{"compound": "GeSi11", "space_group": "P3m1", "system": "neutral Si vacancy (site 1 of 11), 48-atom cell", "method": "PBE", "mean outward relaxation of the nearest neighbours around the defect [Å]": 0.417, "largest displacement magnitude among host-lattice atoms [Å]": 0.677}
{"compound": "monoclinic Sc4InAlN6", "space_group": "Cm", "system": "neutral vacant Sc site (Va_Sc) (site 2 of 4), calculated in a cell of 36 atoms", "method": "PBEsol", "mean outward relaxation of the nearest neighbours around the defect [Å]": 0.123, "largest displacement magnitude among host-lattice atoms [Å]": 0.150}
{"compound": "hexagonal NaBi3", "space_group": "P6_3/mmc", "system": "neutral vacant Bi site (Va_Bi), calculated in a cell of 24 atoms", "method": "PBEsol", "mean outward relaxation of the nearest neighbours around the defect [Å]": -0.044, "largest displacement magnitude among host-lattice atoms [Å]": 0.323}
{"compound": "HfZrN2", "space_group": "R-3m", "system": "neutral N vacancy, 28-atom cell", "method": "r2SCAN", "mean outward relaxation of the nearest neighbours around the defect [Å]": 0.038, "largest displacement magnitude among host-lattice atoms [Å]": 0.046}